## Ga3BP4 (space group P-4m2), Hg substituting for Ga (site 2 of 2), 1 in 12
GAM results
remark: doubtful
cell spin magnetic moment: 0.266 μB
maximum local spin moment: 0.027 μB

## monoclinic Sn2Ge11Si3 (space group No. 6), neutral silicon on the germanium site (site 5 of 11), 32-atom cell, from the pure elements
r2SCAN+SOC results
remark: doubtful: it includes the strain energy of another functional's geometry
ΔEf: 0.15 eV

## hexagonal KICl2 (potassium iododichloride) (space group No. 194)
DFT (LDA) results
remark: without LO-TO splitting
highest-frequency Γ mode without LO–TO splitting: 299 1/cm

## tetragonal Ba2Pd4AuSb3 (space group No. 115)
DFT-r2SCAN results
average DOS within approximately ±0.4 eV of the Fermi level: 0.482 states/eV per atom